First-principles data

monoclinic HfO2 of space group P21/c doped with Gd (6.25% of cation sites) and Ti (3.12% of cation sites), compensated by vacancies on 1.56% of O sites, zero stress, one Hf29Gd2TiO63 special quasirandom structure (SQS) / HSE06 on r2SCAN+rVV10 geometries (remark: not checked against measurements; 4f levels left out) / calculated band gap (counting any defect levels): 4.31 eV